First-principles data

methylated amorphous SiO2 (a model of SiOCH), with 2.8 Si-CH3 and 1.4 OH per nm², reaction [C4H10O3Si]H* + RuO4 → [C4H10O3Si]RuO3(OH)* at a full inhibitor layer of butyltrihydroxysilane (bound by Si(nBu)(OH)3 → SiC4H11O3* + H*; 2.8 per nm²), less one molecule per cell,, 1.45 nm² cell by r2SCAN+rVV10 (remark: not checked against measurements; one patch of a glass that a learned potential made; the slab may have a lower form) => reaction energy (from the separated reactants to the adsorbed products) 0.25 eV
Sc-substituted polar orthorhombic Hf₀.₅Zr₀.₅O₂ with Sc on 6.25% of cation sites and 1.56% of the O sites vacant to compensate it, (111) film at 0% biaxial strain, one quasi-random Hf15Zr15Sc2O63 cell, uniform polarization reversal with oxygen crossing the cation planes, through Pbcm by r²SCAN (remark: not checked against measurements) => switching barrier 161.1 meV per formula unit, energy of the reversed state relative to the start, with the dopants left in place 2.5 meV per formula unit, spontaneous polarization (half the charge switched along c) 67.8 μC/cm²
SiCl₄ adsorption on GaN(0001) with Cl coverage of three quarters relative to the top Ga atoms, coverage 0.95 per nm², intact by r2SCAN+rVV10 (remark: the slab has an unscreened polarization field; a bond of the surface opens) => deformation energy of the surface 0.00 eV, deformation energy of the adsorbate 0.00 eV, interaction energy of the deformed adsorbate and surface -0.35 eV, nonlocal dispersion term of the adsorption energy -0.27 eV, zero-point energy change on adsorption 0.01 eV, highest harmonic wavenumber of the adsorbate 617 cm-1
gaseous ZrCl4(AsH3), name: (arsine)tetrachlorozirconium by ωB97X-D3(BJ) => Hirshfeld charge on the Zr atom 0.52 e, least positive Hirshfeld charge on one Cl atom -0.19 e, most positive Hirshfeld charge on one Cl atom -0.18 e, Hirshfeld charge on the arsine ligand 0.22 e